Calculated properties

| crystal | symmetry | system | theory | remark | net spin magnetisation per cell [μ_B] | largest on-site spin moment [μ_B] |
|---|---|---|---|---|---|---|
| Rb3OI | P63/mmc | neutral O vacancy, 30-atom cell | r²SCAN | doubtful: the moment doesn't fit the electron count, so bands are partly filled on this k-mesh | 0.744 | 0.011 |